DFT results

According to HSE06, tetragonal La2PSb (space group P4/mmm, No. 123) has a lowest q = 0 optical phonon frequency ν_opt (minus sign if imaginary) of 62.61 cm-1. According to HSE06, RbAgHfF6 (space group P312) (on the lattice of KAgHfF6) has a calculated direct band gap of 5.398 eV. At the r²SCAN level, monoclinic CuSSe2SnY (space group Cc, No. 9) ((100) biaxial strain, ε = -1.2%) shows a cell length a of 4.126 Å, a b-axis length of 13.03 Å, a lattice parameter c of 10.51 Å, a mass per unit volume of 5.423 g/cm³, an average distance from each atom to its closest neighbor of 2.480 Å and a shortest bond length from Cu to its first coordination sphere of 2.296 Å. According to r²SCAN, tetragonal As2In5P3 (space group I-4m2, No. 119) has an average volume per atom of 26.8 Å3/atom. According to rVV10, rhombohedral vanadium(IV) sulfide (VS2) (space group R-3m, No. 166) ((0001) biaxial strain, ε = -0.8%) has an average DOS within approximately ±0.2 eV of the Fermi level of 0.611 states/eV per atom, an average Fermi velocity of 3.211 10⁵ m/s, a spin polarization near the Fermi level of 3.19 %, a max. atomic spin moment m_s of 0.425 μ_B, an energy difference ΔE with respect to the unstrained lattice of 3.124 meV per atom and a mean in-plane stress σ_∥ (positive = tensile) of -2.044 GPa. At the optPBE-vdW level, BaCrNiAs2 (space group I-4m2) (at 16 GPa) shows an average volume per atom of 17.9 Å3/atom. At the r²SCAN+rVV10 level, RhMn (space group R-3m) (remark: not the ground state; doubtful) shows an average DOS within approximately ±0.2 eV of the Fermi level of 1.149 states/eV per atom and an average Fermi velocity of 3.715 10⁵ m/s. According to vdW-DF-cx, C11b PdZr2 (remark: without LO-TO splitting) has a highest-frequency Γ mode without LO–TO splitting of 232 cm-1. At the PBEsol level, triclinic cesium gallium chloride CsGaCl3 (space group P-1, No. 2) shows an average volume per atom of 34.0 Å3/atom. According to HSE06, tetragonal cesium rubidium potassium hydride Cs2RbKH4 (space group P4/mmm, No. 123) has an average electron effective mass of 0.53 m₀. According to DD-RSH-CAM, rhombohedral scandium(III) iodide (ScI3) (space group R-3, No. 148) ((0001) biaxial strain, ε = +1.5%) has a calculated electronic band gap of 3.98 eV. According to HSE06+D3, monoclinic yttrium aluminum chloride YAlCl6 (space group C2, No. 5) (remark: without LO-TO splitting) has a highest-frequency Γ mode without LO–TO splitting of 369 cm-1.